Simulation summary

BaF2O5TeW [P21/c], (100) surface / r²SCAN / surface energy: 0.42 J m⁻²
intermetallic Hf4NiBi2 [I4/mcm] / r²SCAN / net magnetic moment μ: 0.00 μB/atom
vanadium gallium carbide (V8GaC4) [C2/m], copper dissolved at low concentration / r²SCAN / enthalpy of solution of Cu: 0.53 eV / enthalpy of solution of Cu at saturation: 0.53 eV / relaxation volume of the Cu solute: -1.4 Å³ / enthalpy of solution at saturation relative to that from the pure element: 0.00 eV
spinel CdSe4Y2 / r²SCAN / volume: 28.8 Å³ per atom
α-Ge3N4, Fe substituting for Ge (Fe_{Ge}) / the study of a defect (r²SCAN, against HSE06's band edges) / defect formation energy (DFE) with EF at the center of the band gap, under defect-favoring growth conditions: 1.72 eV
intermetallic PrEu2 [I4/mmm], (103) surface / r²SCAN / workfunction: 3.01 eV
intermetallic NaAu2Al2 [P4/nmm], (201) surface / r²SCAN / surface energy: 0.79 J m⁻²
Sb4Se3Te3 [Cm] / the study of doping limits (r²SCAN+rVV10, against HSE06's band edges) / CBM energy minus n-type Fermi-level pinning energy: 0.09 eV / p-type Fermi-level pinning energy above the valence-band maximum: -0.46 eV / doping limit (lesser of n-type and p-type): -0.46 eV
S2Sb2Te [Pnma] / r²SCAN+rVV10 / B0: 30 GPa
intermetallic PrGa4 [Imma] / r²SCAN / shear modulus: 38 GPa / Young's modulus E: 97 GPa
copper indium aluminum telluride (Cu2InAlTe4) [I-4] / HSE06 / calculated minimum direct band gap: 1.55 eV
Ti3PdAl4 [P4/mmm] / r²SCAN / net magnetic moment μ: 0.00 μB/atom